First-principles data

Si(001)-(2×1) surface terminated with hydrogen except at the reaction site, band of the rock of BH2 bonded to Ge and Si (one mode per cell) at the reacting site after the step BH3(g) → BH2* + H* (at the two atoms of one dimer (bare Si and bare Ge)), lateral cell size 2.4 nm²; r2SCAN+rVV10 (remark: the product may have lower forms); band position (harmonic approximation): 567 1/cm; harmonic frequency with H replaced by D: 425 1/cm